Simulation summary

Task: estimate the PBEsol result for ordered Ga$_{0.7}$Al$_{0.3}$(1 0 0) (C2/m) (thickness t = 7.4 Å).
Answer: DOS within ~0.2 eV of E$_F$ 0.414 states/eV per atom

Q: What does HSEsol give for a neutral Ti-on-Nb antisite in HfTi2NbN4 (P4mm) (32-atom cell)?
A: The DOS within ~0.4 eV of E$_F$ is 0.331 states/eV per atom.

Task: estimate the PBEsol result for a Mn-for-Fe substitution in FeGa$_5$ (I4/mcm) (on 1 of 8 sublattice sites).
Answer: DOS within ~0.4 eV of E$_F$ 0.573 states/eV per atom, spin polarisation in the vicinity of the Fermi level -24.70 %, M$_{tot}$ per cell 7.08 μB and largest local magnetic moment (spin contribution) 1.805 μB

Task: estimate the PET-OMat-S (machine-learned potential) result for NiCu$_3$(1 1 0) (P4/mmm) (thickness t = 3.5 Å).
Answer: γ$_{surf}$ 1.82 J/m2

Task: estimate the r2SCAN result for ordered Sc$_{0.25}$Ga$_{0.25}$In$_{0.5}$N (Pm).
Answer: mean In–neighbor distance (4 nearest neighbors) 2.161 Å

Task: estimate the optB88-vdW result for Hf$_4$Ru$_3$Ir (I4/mmm) (remark: doubtful: it includes the strain energy of another functional's geometry).
Answer: formation enthalpy -0.87 eV per atom

Task: estimate the PBEsol+SOC result for RhCo (P4/mmm).
Answer: computed band-gap energy 0.00 eV

Task: estimate the SevenNet-0 (machine-learned potential) result for Ni3B (I-4) (remark: without LO-TO splitting).
Answer: highest phonon wavenumber at q = 0 (without LO–TO splitting) 503 cm^-1

Q: What does PBEsol give for a (100)-oriented slab of Ag$_4$Zn$_5$ (approximately 8 Å thick, {110} in cubic notation)?
A: The work function φ is 4.22 eV.

Q: What does PBEsol give for CaLa$_3$Pt$_2$Si$_2$ (Pm)?
A: The mean Ca–neighbor distance (7 nearest neighbors) is 3.153 Å and the mean La–neighbor distance (7 nearest neighbors) is 3.152 Å.

Q: What does HSE06 give for a Cd-for-Ag substitution (5-fold site) in BaAg$_3$Sn (I4mm) (on 1 of 15 sublattice sites) (remark: doubtful: it includes the strain energy of another functional's geometry)?
A: The substitution energy E$_{sub}$ is -0.29 eV.

Task: estimate the r²SCAN+rVV10 result for an Au-for-Ta substitution (site 1 of 2) in TaSe$_3$ (P2$_1$/m) (on 1 of 12 sublattice sites).
Answer: cell parameter a 9.943 Å, lattice parameter b 3.520 Å, lattice parameter c 10.48 Å, mean dopant-site bond length (CN = 8) 2.802 Å and ΔV$_{atom}$/V$_{atom}$ 0.842 %

Task: estimate the vdW-DF-cx result for Mo2GaC MAX phase (P63/mmc).
Answer: DOS within ~0.4 eV of E$_F$ 0.591 states/eV per atom

Q: What does r2SCAN give for Ge substituting for Ga (site 3 of 3) in Ga3Al3P4As2 (Cm) (1 in 9)?
A: The cell parameter a is 14.53 Å, the lattice parameter b is 3.901 Å, the lattice parameter c is 9.351 Å, the mean dopant-site bond length (CN = 4) is 2.450 Å and the ΔV$_{atom}$/V$_{atom}$ is 0.392 %.

Task: estimate the PBEsol result for a Ge-for-P substitution in BaFe$_2$P$_2$O$_8$ (R-3) (on 1 of 8 sublattice sites).
Answer: M$_{tot}$ per cell 33 μB and largest local magnetic moment (spin contribution) 3.543 μB

Task: estimate the evGW0@PBEsol result for a neutral Pb antisite on the Ge site in PbGe$_2$Br$_6$ (R-3m) (36-atom simulation cell) (remark: doubtful: the cells may differ in a second way, such as a distortion that only some of them made, so their differences needn't come from the stated change).
Answer: computed widest band gap in the vicinity of the Fermi level 3.255 eV and computed electronic gap between occupied and empty levels 3.255 eV

Q: What does r²SCAN+D3(BJ)-ATM give for a Hf-for-Sc substitution (3-fold site) in Sc$_3$C$_2$Sb (P6$_3$/mmc) (on 1 of 18 sublattice sites) (remark: doubtful: the cells may differ in a second way, such as a distortion that only some of them made, so their differences needn't come from the stated change)?
A: The substitution energy E$_{sub}$ is -1.33 eV.

Task: estimate the HSE06 result for a S-for-As substitution (site 3 of 4) in ordered AlAs$_{0.75}$Sb$_{0.25}$ (Cm) (on 1 of 12 sublattice sites).
Answer: substitution energy E$_{sub}$ 0.60 eV

Task: estimate the PBEsol result for Fe$_5$Co$_3$(1 0 0) (I4/mmm) (thickness t = 4.0 Å).
Answer: work function φ 4.89 eV

Task: estimate the r²SCAN+SOC result for Ba$_2$SrMg(1 1 0) (P4/mmm) (thickness t = 15.3 Å).
Answer: γ$_{surf}$ 0.38 J/m2

Task: estimate the LDA result for Tl$_2$MnBr$_2$Cl$_4$ (I4/mmm).
Answer: directionally averaged hole effective mass (harmonic mean) 0.606 mₑ, largest local magnetic moment (spin contribution) 2.661 μB, MCA energy (positive for easy-axis anisotropy) -0.084 meV atom⁻¹, E$_{MCA}$/V (easy axis positive) -0.569 MJ/m³, μ$_{orb}$ of the most magnetic element -0.001 μB and mixing energy relative to Tl$_2$MnBr$_6$ and Tl$_2$MnCl$_6$ in the Fm-3m structure 0.558 meV atom⁻¹

Q: What does vdW-DF3-opt2 give for TiNbSb(1 0 0) (I4mm) (thickness t = 8.8 Å)?
A: The work function φ is 3.98 eV.

Q: What does r2SCAN give for Ge substituting for Sb in Sc2AsSb (R-3m) (1 in 7)?
A: The cell parameter a is 3.978 Å, the lattice parameter c is 19.84 Å, the mean dopant-site bond length (CN = 6) is 2.801 Å and the ΔV$_{atom}$/V$_{atom}$ is -1.299 %.

Q: What does r2SCAN give for NaInSb (P1)?
A: The cell parameter a is 4.490 Å, the lattice parameter b is 5.891 Å and the lattice parameter c is 7.749 Å.